{"compound": "monoclinic Ga2O3", "system": "C incorporated on the O sublattice paired with Fe incorporated on the Ga sublattice, charge +3, spin 2, on the Ga site with 6 O at a mean 2.00 Å and the O site with 3 Ga at a mean 1.87 Å, about Cs symmetry, nucleus: Ga with 3 O at 1.82 to 1.91 Å, 2.64 Å from the atom with the most spin, mean of 2 alike", "method": "HSE06", "⁶⁹Ga quadrupolar coupling constant C_Q [MHz]": -24.1, "EFG asymmetry parameter η": 0.78, "spin density integrated over the atom's Voronoi cell [electrons]": 0.009, "p-projected spin magnetization within the atom's PAW sphere [electrons]": 0.001, "atomic d spin population ρ_d (PAW sphere) [electrons]": 0.001}
{"compound": "wurtzite GaN", "space_group": "P63mc", "system": "Fe on Ga's site next to In on Ga's site, charge +1, spin 2, about Cs symmetry, nucleus: Ga with 4 N at 1.93 to 1.99 Å, 3.16 Å from the atom with the most spin, mean of 2 alike", "method": "r2SCAN on HSE06 geometries", "⁶⁹Ga quadrupolar coupling constant C_Q [MHz]": 14.7, "spin density integrated over the atom's Voronoi cell [electrons]": 0.009}